Simulation summary

According to r2SCAN+rVV10, Sr2Ta2O7 in Cmc2_1 has an enthalpy of formation of -3.38 eV per atom.
According to r²SCAN, LuHf2Re6 in R-3m has a net spin moment of 0.00 μ_B/atom.